DFT results

ScAu4Sn4 [P3m1]
functional: DFT (r2SCAN)
density: 10.54 g/cm³
energy above competing phases: 89 meV/atom
cohesive energy: 3.70 eV/atom
states at Fermi level: 0.32 per eV per atom